a-InGaZnO4 model prepared by cooling at 3 K/ps, O atom (bonded to 2 In, 1 Ga and 1 Zn; to 1 In, 1 Ga and 1 Zn without the defect; 3.50 Å from the defect) at interstitial H (charge -1; as a hydroxyl; nearest metals Zn at 2.5 Å, Zn at 2.6 Å, Ga at 2.7 Å, Zn at 2.8 Å and Ga at 3.2 Å) by HSE06 on r2SCAN geometries (remark: such values missed their lab check; a learned potential made the glass; metals trap two of the electrons, and in HSE06 such forms are almost never as stable as charge +1; includes a lasting rearrangement of the glass) -> C_Q (e²qQ/h) of ¹⁷O 1.43 MHz